Calculated properties

Task: estimate the PBE0-D3(BJ)/SMD//B3LYP-D4 with 12 explicit outer waters result for the dissociation of [Sn(OH)<sub>5</sub>(H<sub>2</sub>O)]⁻ into [Sn(OH)<sub>6</sub>]²⁻ and H⁺ in water (remark: the same calculation in ωB97M-V/SMD missed its lab check; the method's mean absolute error on like measurements is 2.2 log units).
Answer: ionisation constant pKa at 25 °C 8.4

Task: estimate the detailed balance with unit sticking on rev-vdW-DF2 result for SiH<sub>3</sub>OC(CH<sub>3</sub>)(CHC(CH<sub>3</sub>)(O))* on Rh(111) (remark: this method missed its lab check on binding energies; a lower, chelated state may have been missed; some starts fell apart, so it may be short-lived).
Answer: log10 k<sub>des</sub> (s⁻¹) at 200 °C -0.8, log10 k<sub>des</sub> (s⁻¹) at 300 °C 2.6 and log10 k<sub>des</sub> (s⁻¹) at 400 °C 4.9

Task: estimate the r²SCAN result for interstitial C in bixbyite In2O3 in Ia-3.
Answer: C–O nearest-neighbour bond length for charge +4 1.28 Å and C–O nearest-neighbour bond length for charge +2 1.30 Å

Q: What does RPBE give for the Ru adatom on Ru/Si-terminated Pnma Ru2Si(010) (ideal bulk termination) (remark: the same calculation in r2SCAN missed its lab check on pure metals' adatoms; its lowest form is Ru on Si's site plus Si adatom; this ideal face wouldn't be stable in equilibrium)?
A: The migration energy along [100] is 0.56 eV, the effective diffusion barrier along [100], formation energy plus migration barrier, stoichiometric crystal at 300 °C is 1.78 eV, the energy of the saddle point for diffusion in the [100] direction with respect to the unreconstructed defect is 0.49 eV, the diffusion barrier E<sub>m</sub> perpendicular to [100] is 0.89 eV, the activation energy Q for diffusion transverse to [100], formation plus migration, at exact stoichiometry and 300 °C is 2.11 eV and the saddle-point energy E<sub>sp</sub> for jumps transverse to [100], measured from the unreconstructed defect is 0.82 eV.

Q: What does CCSD(T)//ωB97X-D3(BJ) give for gaseous AlHEt2 (name: diethylhydridoaluminium) (remark: not checked against measurements; the ion is at best metastable)?
A: The adiabatic electron affinity (AEA) is 0.15 eV and the VDE (anion) is 0.82 eV.

Task: estimate the RPBE//rev-vdW-DF2 result for the elementary step HCHO* + * → CH<sub>2</sub>* + O* on C54-TiSi<sub>2</sub>(111) with Si termination (remark: not checked against measurements).
Answer: ΔE of reaction with adsorbates at infinite separation -0.97 eV

Q: What does r²SCAN give for Tc on Ga's site in wurtzite GaN in P63mc (net spin 2 μB at charge +2 and 1 μB at charge +1) (remark: such energies were too low in their lab check)?
A: The vertical emission energy for radiative capture of an electron by the defect in charge state +2 is 0.71 eV, the vertical absorption energy for exciting an electron from the defect at charge +1 to the conduction band is 1.66 eV, the E<sub>em</sub> for hole capture at q = +1 (vertical, if radiative) is 0.71 eV and the vertical optical transition energy for hole ionization at q = +2 is 1.66 eV.

Q: What does r²SCAN give for a Zn atom (bonded to 4 O; 3.47 Å from the defect) at an O vacancy (charge +2; the missing O was bonded to 1 In, 2 Ga and 1 Zn; nearest metals In at 2.3 Å, Zn at 2.3 Å, Ga at 2.4 Å, Ga at 2.7 Å and Ga at 2.9 Å) in InGaZnO<sub>4</sub> with an amorphous structure (remark: such values missed their lab check; a learned potential made the glass; includes a lasting rearrangement of the glass)?
A: The ⁶⁷Zn quadrupole coupling C_Q (eQV_zz/h) is 21.7 MHz and the quadrupolar asymmetry is 0.28.

Q: What does PW6B95-D3(BJ)//ωB97X-D3(BJ) give for the gas-phase reaction MoOCl4 + C6H5OH → Mo(OC6H5)(OH)Cl4 (second reactant: a molecular model of a phenolic hydroxyl; surface modeled: an oxidised carbon mask, or a resist) (remark: not checked against measurements)?
A: The Δ<sub>r</sub>H(298 K) is 18.5 kJ mol⁻¹.

Task: estimate the HISS result for interstitial H near the interface of nitrided SiO2 on the polar faces of 4H-SiC (4.9 Å into the 4H-SiC from interface 1, the Si face, (0001), of 4H-SiC against nitrided SiO2, bonded to 1 C + 1 Si at charge +1, bonded to 4 Si at charge -1) (remark: one site in one model; its depth differs with its charge; the same calculation in HSE06 missed its lab check).
Answer: effective U for charge state 0 -1.27 eV

Q: What does harmonic transition-state theory on RPBE//rev-vdW-DF2 give for the reaction Ir(cod)(Cp)* → Ir(cod)* + (Cp)* on Ir(111) (cod: 1,5-cyclooctadiene) (remark: the saddle is mainly another motion than the bond's breaking; the reactant is unbound in this method, so this means little)?
A: The log10 of the forward rate coefficient in s⁻¹ at 200 °C is 0.5, the log10 of the forward rate coefficient in s⁻¹ at 300 °C is 2.9 and the log10 of the forward rate coefficient in s⁻¹ at 400 °C is 4.5.

Task: estimate the r²SCAN result for Co substituting for Cu at the (211) twin boundary in θ-CuAl2 (1.36 solute atoms per nm²) (remark: may include another fault beside the boundary).
Answer: minimum Co-Al internuclear distance 2.38 Å, minimum Co-Cu internuclear distance 2.45 Å and additional expansion perpendicular to the boundary plane vs. the clean boundary -0.04 Å